Calculated properties

Br5 Fe4 H3 O3 in No. 1 | DFT-r2SCAN | formation energy -0.92 eV per atom
Li1 O5 V4 in No. 87 | DFT-r2SCAN | formation energy -2.38 eV per atom
Hg6 K2 S7 in No. 113 | HSEsol | formation energy -0.49 eV per atom
C4 Cd1 Hg1 N4 S4 in No. 82 | DFT-r2SCAN | formation energy 0.15 eV per atom
Cs1 Mn1 O4 V1 in No. 166 | PBE+U | formation energy -2.37 eV per atom
O3 Re1 in No. 182 | DFT-PBE | formation energy -1.56 eV per atom [experiment: O3 Re1 (Pm-3m): formation enthalpy = -147 kcal/mol, or -1.59 eV/atom (298 K)]
B2 Cd5 Ti2 Zn2 in No. 187 | DFT-r2SCAN | formation energy -0.32 eV per atom
Ag1 B2 O6 Ta1 in No. 148 | DFT-r2SCAN | formation energy -2.39 eV per atom